Simulation summary

zirconium titanium nitride (ZrTiN) (Pmmn, No. 59) / r2SCAN meta-GGA / average on-site force constant of Zr 158 N/m / average on-site force constant of Ti 233 N/m / average on-site force constant of N 225 N/m
zinc zirconium niobium oxide (ZnZrNb₂O₈) (P2, No. 3) / r2SCAN meta-GGA / average on-site force constant of Zn 109 N/m / average on-site force constant of Zr 314 N/m / average on-site force constant of Nb 496 N/m / average on-site force constant of O 214 N/m
PtSO₄ (P4₂/m, No. 84) / r2SCAN meta-GGA / average on-site force constant of Pt 398 N/m / average on-site force constant of S 1131 N/m / average on-site force constant of O 384 N/m
lanthanum niobium oxide (La₅Nb₂O₁₂) (C2/m, No. 12) / r2SCAN meta-GGA / average on-site force constant of La 194 N/m / average on-site force constant of Nb 397 N/m / average on-site force constant of O 150 N/m
AgCuSbO₄ (Imma, No. 74) / r2SCAN meta-GGA / average on-site force constant of Ag 76 N/m / average on-site force constant of Cu 188 N/m / average on-site force constant of Sb 503 N/m / average on-site force constant of O 204 N/m
Cs2CdV2O6Cl2 (Cm) / r2SCAN meta-GGA / average on-site force constant of Cs 28 N/m / average on-site force constant of Cd 100 N/m / average on-site force constant of V 804 N/m / average on-site force constant of O 259 N/m / average on-site force constant of Cl 38 N/m
MnNbO4 (C2/m) / r²SCAN+U / average on-site force constant of Mn 294 N/m / average on-site force constant of Nb 569 N/m / average on-site force constant of O 225 N/m
Ba₂ZnSi₂O₇ (C2/c, No. 15) / r2SCAN meta-GGA / average on-site force constant of Ba 99 N/m / average on-site force constant of Zn 191 N/m / average on-site force constant of Si 732 N/m / average on-site force constant of O 280 N/m
Cu₂HgGeTeS₃ (Cm, No. 8) / r2SCAN meta-GGA / average on-site force constant of Cu 57 N/m / average on-site force constant of Hg 63 N/m / average on-site force constant of Ge 198 N/m / average on-site force constant of Te 139 N/m / average on-site force constant of S 129 N/m
Ba₂LaAsO₆ (Fm-3m, No. 225) / r2SCAN meta-GGA / average on-site force constant of Ba 86 N/m / average on-site force constant of La 248 N/m / average on-site force constant of As 494 N/m / average on-site force constant of O 173 N/m
gold sulfide (AuS) (C2/m, No. 12) / r²SCAN+rVV10 / average on-site force constant of Au 182 N/m / average on-site force constant of S 177 N/m
calcium zinc nitride (Ca₂ZnN₂) (I4/mmm, No. 139) / r2SCAN meta-GGA / average on-site force constant of Ca 118 N/m / average on-site force constant of Zn 232 N/m / average on-site force constant of N 175 N/m
VOF (P21) / r²SCAN+U / average on-site force constant of V 321 N/m / average on-site force constant of O 229 N/m / average on-site force constant of F 123 N/m
Cs2Ag2HfS4 (C222) / r²SCAN+rVV10 / average on-site force constant of Cs 27 N/m / average on-site force constant of Ag 56 N/m / average on-site force constant of Hf 325 N/m / average on-site force constant of S 117 N/m
LiBa3SbO6 (R-3c) / r2SCAN meta-GGA / average on-site force constant of Li 26 N/m / average on-site force constant of Ba 115 N/m / average on-site force constant of Sb 557 N/m / average on-site force constant of O 146 N/m
magnesium zinc sulfide (MgZn₃S₄) (I-42m, No. 121) / r2SCAN meta-GGA / average on-site force constant of Mg 121 N/m / average on-site force constant of Zn 109 N/m / average on-site force constant of S 149 N/m